## LaCu₂Si in R3̄m, in the LaNi₂Si lattice
r2SCAN results
softest optical mode frequency at q = 0 (negative if unstable): 119.6 cm-1

## ZrNbN₂ in P4/mmm, +3.38% [110]/[001] shear strain
PBEsol results
softest optical mode frequency at q = 0 (negative if unstable): 160.1 cm-1